First-principles data

non-crystalline InGaZnO₄, O atom (neighbours Ga at 1.85 Å (which has 4 O), Zn at 1.87 Å (3 O), In at 2.27 Å (6 O), In at 2.39 Å (6 O); 3.02 Å from the defect) at an O vacancy (charge 0; the missing O was bonded to 2 Ga and 1 Zn; nearest metals Ga at 1.6 Å, Ga at 1.6 Å, Zn at 2.0 Å, Zn at 3.8 Å and In at 3.8 Å) by HSE06 ΔSCF on r²SCAN geometries (remark: not checked against measurements; a learned potential made the glass) => XPS chemical shift ΔE_b of the O 1s level relative to its mean in the defect-free film 0.38 eV